Computed values

* amorphous In-Ga-Zn oxide (In:Ga:Zn = 3:1:1), In atom (bonded to 5 O; 3.69 Å from the defect) at an O vacancy with one H 3.9 Å away (charge -1; as H on metal; the missing O was bonded to 2 In and 1 Zn; the metals nearest to the vacant site are Ga at 1.1 Å, Zn at 1.8 Å, Zn at 2.0 Å, In at 3.3 Å and Zn at 3.4 Å): LAK on r2SCAN geometries (remark: such values missed their lab check, which had only other elements; a learned potential made the glass; it may ionize in a larger cell; metals trap two of the electrons, and in HSE06 such forms are almost never as stable as charge +1) ¹¹⁵In C_Q -283 MHz
* amorphous In-Zn-O with In:Zn = 5:1, In atom (bonded to 5 O; 2.69 Å from the defect) at interstitial H (charge +1; as a hydroxyl; nearest metals Zn at 2.3 Å, Zn at 2.3 Å, In at 2.5 Å, In at 2.6 Å and In at 2.7 Å): r2SCAN (remark: such values missed their lab check, which had only other elements; a learned potential made the glass) ¹¹⁵In C_Q -161 MHz, quadrupole asymmetry parameter η 0.77
* amorphous oxide with a metal composition of In:Ga:Zn = 2:1:3, In atom (bonded to 5 O at 2.03 to 2.57 Å), quenched sample no. 6, free of defects: LAK on r2SCAN geometries (remark: such values missed their lab check, which had only other elements; a learned potential made the glass) ¹¹⁵In C_Q -275 MHz
* amorphous In-Ga oxide (In:Ga = 2:1), In atom (bonded to 6 O; to 5 O without the defect; 3.28 Å from the defect) at interstitial H (charge -1; as a hydroxyl; nearest metals Ga at 2.5 Å, In at 2.5 Å, In at 2.9 Å, In at 2.9 Å and Ga at 2.9 Å): LAK on r2SCAN geometries (remark: such values missed their lab check, which had only other elements; a learned potential made the glass; metals trap two of the electrons, and in HSE06 such forms are almost never as stable as charge +1; includes a lasting rearrangement of the glass) ¹¹⁵In C_Q -332 MHz
* amorphous oxide with a metal composition of In:Ga:Zn = 5:1:6, In atom (bonded to 4 O and 1 H; to 5 O without the defect; 1.83 Å from the defect) at an O vacancy holding one H (charge -1; as H on metal; the missing O was bonded to 2 In and 2 Zn; nearest metals Zn at 1.8 Å, In at 1.9 Å, In at 1.9 Å, Zn at 2.5 Å and Zn at 3.1 Å): r2SCAN (remark: such values missed their lab check, which had only other elements; a learned potential made the glass; the structure isn't a minimum in HSE06; metals trap two of the electrons, and in HSE06 such forms are almost never as stable as charge +1) ¹¹⁵In C_Q -253 MHz, quadrupole asymmetry parameter η 0.79
* amorphous In-Ga-Zn oxide (In:Ga:Zn = 3:2:1), In atom (bonded to 5 O; 2.62 Å from the defect) at interstitial H (charge +1; as a hydroxyl; nearest metals In at 2.5 Å, In at 2.5 Å, In at 2.6 Å, In at 3.1 Å and Ga at 3.3 Å): HSE06 on r2SCAN geometries (remark: such values missed their lab check, which had only other elements; a learned potential made the glass) ¹¹⁵In C_Q 260 MHz
* amorphous In-Ga-Zn oxide (In:Ga:Zn = 1:2:1), In atom (bonded to 5 O; to 6 O without the defect; 2.48 Å from the defect) at an O vacancy (charge +2; the missing O was bonded to 2 In, 1 Ga and 1 Zn; nearest metals In at 2.3 Å, In at 2.5 Å, Ga at 2.5 Å, Zn at 2.5 Å and In at 3.3 Å): HSE06 on r2SCAN geometries (remark: such values missed their lab check, which had only other elements; a learned potential made the glass) ¹¹⁵In C_Q 366 MHz
* amorphous In-Zn-O with In:Zn = 1:5, In atom (bonded to 5 O; 2.87 Å from the defect) at an O vacancy (charge 0; the missing O was bonded to 2 In and 2 Zn; nearest metals In at 1.7 Å, Zn at 1.9 Å, Zn at 2.1 Å, In at 2.9 Å and Zn at 3.2 Å): r2SCAN (remark: such values missed their lab check, which had only other elements; a learned potential made the glass; it may ionize in a larger cell) ¹¹⁵In C_Q 246 MHz, quadrupole asymmetry parameter η 0.30
* amorphous In-Ga-O with In:Ga = 3:1, In atom (bonded to 6 O at 2.16 to 2.27 Å), quenched sample no. 8, free of defects: LAK on r2SCAN geometries (remark: such values missed their lab check, which had only other elements; a learned potential made the glass) ¹¹⁵In C_Q 104 MHz
* amorphous In-Zn-O with In:Zn = 2:1, In atom (bonded to 5 O; to 6 O without the defect; 3.80 Å from the defect) at interstitial H (charge -1; as a hydroxyl; nearest metals Zn at 2.5 Å, In at 2.6 Å, In at 2.6 Å, Zn at 2.7 Å and In at 2.9 Å): r2SCAN (remark: such values missed their lab check, which had only other elements; a learned potential made the glass; it may ionize in a larger cell; metals trap two of the electrons, and in HSE06 such forms are almost never as stable as charge +1; includes a lasting rearrangement of the glass) ¹¹⁵In C_Q 182 MHz, quadrupole asymmetry parameter η 0.58
* amorphous In-Ga-Zn oxide (In:Ga:Zn = 10:1:1), In atom (bonded to 6 O; 3.49 Å from the defect) at an O vacancy holding two H (charge +2; as one H on metal and a hydroxyl; the missing O was bonded to 2 Ga and 1 Zn; nearest metals Ga at 1.8 Å, Zn at 1.9 Å, Ga at 2.8 Å, Ga at 3.2 Å and In at 3.5 Å): LAK on r2SCAN geometries (remark: such values missed their lab check, which had only other elements; a learned potential made the glass) ¹¹⁵In C_Q -255 MHz
* amorphous In-Ga-Zn oxide (In:Ga:Zn = 2:3:1), In atom (bonded to 4 O and 1 H; to 5 O without the defect; 1.90 Å from the defect) at interstitial H (charge -1; as H on metal; nearest metals Ga at 1.6 Å, In at 1.9 Å, Ga at 2.9 Å, In at 3.3 Å and Ga at 3.4 Å): LAK on r2SCAN geometries (remark: such values missed their lab check, which had only other elements; a learned potential made the glass; usually not the lowest form at this charge; includes a lasting rearrangement of the glass) ¹¹⁵In C_Q 319 MHz
* amorphous In2O3, In atom (bonded to 5 O at 2.02 to 2.32 Å), defect-free, quenched sample 5: r2SCAN with semicore states (remark: such values missed their lab check, which had only other elements; a learned potential made the glass) ¹¹⁵In C_Q -337 MHz
* amorphous In-Zn-O with In:Zn = 1:1, In atom (bonded to 5 O; 2.88 Å from the defect) at an O vacancy holding one H (charge +1; as H on metal; the missing O was bonded to 3 In and 1 Zn; nearest metals Zn at 1.8 Å, In at 2.2 Å, In at 2.3 Å, In at 2.8 Å and In at 2.9 Å): LAK on r2SCAN geometries (remark: such values missed their lab check, which had only other elements; a learned potential made the glass) ¹¹⁵In C_Q 78 MHz
* amorphous In-Ga-Zn oxide (In:Ga:Zn = 4:1:1), In atom (bonded to 6 O; 3.68 Å from the defect) at an O vacancy (charge +2; the missing O was bonded to 4 In; nearest metals In at 2.2 Å, In at 2.4 Å, In at 2.5 Å, In at 2.7 Å and In at 3.6 Å): LAK on r2SCAN geometries (remark: such values missed their lab check, which had only other elements; a learned potential made the glass) ¹¹⁵In C_Q -88 MHz
* amorphous In-Ga-Zn oxide (In:Ga:Zn = 5:1:3), In atom (bonded to 5 O; 3.84 Å from the defect) at interstitial H (charge -1; as H on metal; nearest metals Zn at 1.7 Å, Zn at 1.9 Å, In at 2.3 Å, Ga at 2.4 Å and Zn at 3.1 Å): r2SCAN (remark: such values missed their lab check, which had only other elements; a learned potential made the glass; usually not the lowest form at this charge) ¹¹⁵In C_Q 301 MHz, quadrupole asymmetry parameter η 0.59
* amorphous In-Ga oxide (In:Ga = 1:1), In atom (with a share of the trapped electrons; neighbours O at 2.11, 2.12, 2.25 and 2.26 Å; nearest metal Ga at 2.67 Å; 3.15 Å from the defect) at interstitial H (charge -1; as a hydroxyl; nearest metals Ga at 2.3 Å, Ga at 2.5 Å, In at 2.5 Å, In at 3.2 Å and In at 3.2 Å): HSE06 on r2SCAN geometries (remark: such values missed their lab check, which had only other elements; a learned potential made the glass; metals trap two of the electrons, and in HSE06 such forms are almost never as stable as charge +1; includes a lasting rearrangement of the glass) ¹¹⁵In C_Q 356 MHz, quadrupole asymmetry parameter η 0.30
* amorphous oxide with a metal composition of In:Ga:Zn = 1:4:1, In atom (bonded to 6 O at 2.10 to 2.47 Å), quenched sample no. 8, free of defects: r2SCAN with semicore states (remark: such values missed their lab check, which had only other elements; a learned potential made the glass) ¹¹⁵In C_Q 179 MHz
* amorphous oxide with a metal composition of In:Ga:Zn = 2:1:1, In atom (bonded to 7 O; 3.72 Å from the defect) at an O vacancy holding one H (charge -1; as H on metal; the missing O was bonded to 1 In and 2 Ga; nearest metals Ga at 1.9 Å, Ga at 2.0 Å, In at 2.3 Å, In at 3.0 Å and Zn at 3.5 Å): r2SCAN (remark: such values missed their lab check, which had only other elements; a learned potential made the glass; it may ionize in a larger cell; metals trap two of the electrons, and in HSE06 such forms are almost never as stable as charge +1) ¹¹⁵In C_Q -265 MHz, quadrupole asymmetry parameter η 0.65
* amorphous In-Ga-O with In:Ga = 1:2, In atom (bonded to 6 O; to 5 O without the defect; 2.67 Å from the defect) at an O vacancy (charge 0; the missing O was bonded to 2 In and 1 Ga; nearest metals Ga at 1.6 Å, In at 1.7 Å, In at 2.7 Å, In at 2.9 Å and Ga at 3.4 Å): r2SCAN (remark: such values missed their lab check, which had only other elements; a learned potential made the glass) ¹¹⁵In C_Q -316 MHz, quadrupole asymmetry parameter η 0.39
* amorphous In-Zn-O with In:Zn = 1:3, In atom (bonded to 6 O and 1 H; to 6 O without the defect; 1.86 Å from the defect) at interstitial H (charge -1; as H on metal; nearest metals Zn at 1.7 Å, In at 1.9 Å, Zn at 2.2 Å, In at 2.5 Å and Zn at 2.9 Å): LAK on r2SCAN geometries (remark: such values missed their lab check, which had only other elements; a learned potential made the glass; usually not the lowest form at this charge) ¹¹⁵In C_Q 208 MHz
* amorphous oxide with a metal composition of In:Ga:Zn = 1:3:2, In atom (neighbours O at 2.03, 2.14, 2.16, 2.23 and 2.24 Å; nearest metal Ga at 2.95 Å; 2.18 Å from the defect) at an O vacancy (charge +2; the missing O was bonded to 2 In and 1 Ga; nearest metals In at 2.2 Å, Ga at 2.8 Å, In at 3.0 Å, Zn at 3.2 Å and Ga at 3.3 Å): HSE06 on r2SCAN geometries (remark: such values missed their lab check, which had only other elements; a learned potential made the glass) ¹¹⁵In C_Q 398 MHz, quadrupole asymmetry parameter η 0.72
* amorphous In-Zn-O with In:Zn = 1:2, In atom (bonded to 5 O; 3.14 Å from the defect) at interstitial H (charge -1; as a hydroxyl; nearest metals Zn at 2.4 Å, Zn at 2.5 Å, In at 2.9 Å, Zn at 3.0 Å and In at 3.1 Å): LAK on r2SCAN geometries (remark: such values missed their lab check, which had only other elements; a learned potential made the glass; it may ionize in a larger cell; metals trap two of the electrons, and in HSE06 such forms are almost never as stable as charge +1; includes a lasting rearrangement of the glass) ¹¹⁵In C_Q 241 MHz